{"compound": "amorphous SiO2 surface with OH at an areal density of 4.1 nm⁻²", "system": "C atom (in C8H20HfO4; bonded to 3 H and C; C-C 1.52 Å; one of 3 alike) of reacted Hf(OEt)4 (split into C6H15HfO3 (on O) and C2H5O (on Si)), 0.34 nm⁻² coverage", "method": "r²SCAN ΔSCF on r²SCAN+rVV10 geometries", "remark": "not checked against measurements; one small patch, and a learned potential made the glass; the surface is metastable, as it has a lower form; other products may be lower", "core-level C 1s binding-energy shift (relative to C bonded to 3 H and C in gaseous Hf(OEt)4) [eV]": -0.67, "initial-state part of the C 1s shift (relative to C bonded to 3 H and C in gaseous Hf(OEt)4) [eV]": 0.06, "final-state (screening) part of the C 1s shift (relative to C bonded to 3 H and C in gaseous Hf(OEt)4) [eV]": -0.73}